Computed values

The band of the O-H stretch of OH bonded to Si (one mode per cell) at the reacting site after the step O-Ru(C5H5)* + H2O → O-Ru(OH)* + CpH (earlier: RuCp2 binds at O-H and loses Cp as CpH) on α-cristobalite SiO2(101) with 4.9 single silanols per nm² (1.6 nm² cell) was studied in rev-vdW-DF2 (remark: not checked against measurements; the product may have lower forms), where its integrated IR absorption intensity per cell, polarised along the surface normal equals 14 km/mol.